DFT results

formula & symmetry & theory & result \\
\hline
monoclinic TeSe2 & C2, No. 5 & diffusion Monte Carlo on cohesion (with LDA's fixed nodes, against r2SCAN+rVV10) & correction by diffusion Monte Carlo to the cohesive energy -0.27 eV per atom \\
rhombohedral Ca3Ga(BO3)3 & R-3, No. 148 & r2SCAN & energy of formation -2.89 eV/atom \\